CdGeAs2, (110) film, about 8 Å thick (on the ordered crystal's own axes) by revPBE → computed energy gap 0.61 eV
hexagonal close-packed germanium (0001), 10.0 Å film by DFT (LDA) → computed energy gap 0.00 eV
ordered SrHf0.5Zr0.5O3 (P4/mbm) by DFT-HSE06 → computed energy gap 5.45 eV
InGaS2 (R3m) by HSE06@PBE → computed energy gap 1.57 eV
CoNiGeSi (Pmn21), (010) surface, 5.3 Å film by DFT (LDA) → computed energy gap 0.00 eV
SnGe2SeTe2 (11-20) (P3m1), 6.3 Å film by HSE06@PBE → computed energy gap 1.15 eV
Ga5AlSb6 (Cm) by DFT-r2SCAN → computed energy gap 0.26 eV
Al2NP (P3m1) by DFT-HSE06 → computed energy gap 0.23 eV
Sn3Se2Te (11-20) (P-3m1), 4.4 Å film by DFT-r2SCAN → computed energy gap 1.30 eV
Mg2CdZn2S5 (R3m), (11-20) surface, 5.9 Å film by HSEsol → computed energy gap 3.59 eV
MgZnO2 (P3m1), (11-20) surface, 4.9 Å film by HSE06@PBE → computed energy gap 3.87 eV [measured: Mg0.5Zn0.5O (alloy): band gap 4.5 eV (film)]
cubic antiperovskite Ca3NBi by PBE0@PBE → computed energy gap 1.83 eV